Simulation summary

With RPBE on rescaled PBEsol geometries, we obtain for a (331) slab of Co (space group Fm-3m) (vicinal to (111), no surface reconstruction) (remark: not checked against measurements) a surface formation energy of 2.14 J/m2. Measurements on Co (Fm-3m) find a mean surface energy of 2.282 J/m² (high temperature, near melting point). Calculations on a free-standing (010) film of 6 cation layers cut from non-polar orthorhombic (Pbcn) ZrO2 (indexed on a 5.0 × 5.6 × 5.2 Å cell, with 2 H2O taken up on each face per 26 Å² cell) with PBEsol on r2SCAN+rVV10 geometries (remark: the same calculation in r2SCAN+rVV10 missed its lab check; the Pbcn crystal isn't quite a minimum; it may have no barrier to the lower form; only metastable) yield a surface formation energy (mean of both faces, relative to the crystal and free H2O at 0 K) of -0.14 J/m2. With LDA on r2SCAN+rVV10 geometries, we obtain for a free-standing (001) film of 6 cation layers cut from antipolar orthorhombic (Pbca) Hf0.5Zr0.5O2 (indexed on a 10.0 × 5.2 × 5.1 Å cell, Hf and Zr in alternate planes, with 2 × (O replaced by NH) on each face per 53 Å² cell) (remark: not checked against measurements) a surface formation energy (mean of both faces, relative to the crystal and free NH3 and H2O at 0 K) of 2.60 J/m2, an energy measured from bulk monoclinic (P21/c) and reservoirs of free NH3 and H2O at 0 K of 736.5 meV per cation and a bulk energy difference ΔE, parent phase minus monoclinic (P21/c) phase of 27.2 meV per cation. With one-shot HSE06 on r2SCAN+rVV10 orbitals and geometries, we obtain for a (110) slab in vacuum with 10 cation layers cleaved from bulk rock-salt AlN (space group Fm-3m) ((2×2) surface cell of 46 Å², 5 H2O adsorbed per side) (remark: the same calculation in r2SCAN+rVV10 missed its lab check) a surface formation energy (mean of both faces, relative to the crystal and free H2O at 0 K) of -2.41 J/m2 and an integral adsorption energy per H2O, starting from the uncovered film (negative for exothermic uptake) of -3.405 eV.